With r2SCAN0, we obtain for Li1 N3 Na2 O6 (Imm2, No. 44) (remark: doubtful: it includes the strain energy of another functional's geometry) an excess enthalpy over a mechanical mixture of Imm2 NaNO$_{2}$ and Imm2 LiNO$_{2}$ of 10.32 meV/atom.